Computed values

Compound	Space group	Functional	Result
CoScVS₄	C2/m	r²SCAN+rVV10	maximum local magnetic moment 2.13 μB; magnetic polarization J 0.00 T; energy of the lowest non-ferromagnetic order relative to the ferromagnetic state -44 meV per magnetic atom
Ir₂SnGe	Pmmn	r2SCAN	magnetic moment 0.00 μB per atom